DFT results

Q: What does HSE06+D3 give for GePH (space group R3m)?
A: The calculated E_gap is 1.8 eV.

Task: estimate the HSE06 hybrid DFT result for orthorhombic Ga3AsS3 (space group Pmn21, No. 31).
Answer: calculated E_gap 2.5 eV